{"formula": "gas-phase reaction SiH(CH3)3 → Si(CH3)3 + H", "xc": "rev-vdW-DF2//PBE0-D3(BJ)", "remark": "not checked against measurements", "reaction enthalpy at 298 K [kJ/mol]": 384.0}